Simulation summary

DFT-PBE run on AgCuS2 (space group P2_1/c) finished: lattice parameter a = 5.710 Å, lattice parameter b = 4.599 Å, unit cell dimension c = 6.073 Å, ρ = 5.035 g cm⁻³, ⟨dNN⟩ = 2.314 Å, β (conventional cell) = 103.1 °
rVV10 run on PdSe2 (space group Pa-3), point defect Bi(Se), 1 of 16 replaced finished: lattice parameter a = 6.371 Å, mean dopant-site bond length (CN = 4) = 2.763 Å, atomic volume change ΔΩ/Ω0 = 1.641 %